Computed values

## Mg₂Cd₃Zn₃O₈ (space group P3m1), uniaxial strain ∥ [0001]: +2.4%
LDA results
volume: 13 A^3/atom

## GeSi₂O₆ (space group C2), uniaxial [001] strain of +1.6%, laterally clamped
PBE0 results
calculated bandgap energy: 7.2 eV